RbLiNpTe3 (#63); r²SCAN+rVV10 shifted to the HSE06 gap; refractive index at long wavelengths 2.69; electronic permittivity 7.25; refractive index at 589 nm 2.87; birefringence at long wavelengths 0.319; birefringence at 589 nm 0.484; onset of direct absorption at 1 per μm 1.55 eV